## K2CuIn3Se6 (C2/c)
B3LYP results
calculated E_gap: 1.95 eV

## antifluorite Na2Se (Fm-3m)
optB86b-vdW results
lattice parameter a: 6.800 angstrom
experiment: a = 6.81 Å (fluorite, X-ray diffraction)

## CsDyCdSe₃ (Cmcm)
r²SCAN0 results
remark: 4f levels left out
calculated minimum direct energy gap: 4.09 eV
experiment: band gap = 2.57 eV (single crystal, (010) face)

## AgBiP₂S₆ (P-1)
SCAN results
formation enthalpy: -0.32 eV atom⁻¹